{"formula": "wurtzite AlN", "sg": "P63mc", "case": "Zr on Al's site, net spin 0 μB at charge +1 and 1 μB at charge 0", "xc": "DD-r²SCAN + one-dimensional multiphonon theory with HSE06 coupling", "remark": "the carrier changes its orbital on the way; from an extrapolated curve; other routes probably dominate; such values missed their lab check badly, and real capture can be far faster", "σ_n(T = 300 K) for direct multiphonon capture of an electron at a defect of charge +1 [cm²]": 2.7e-17}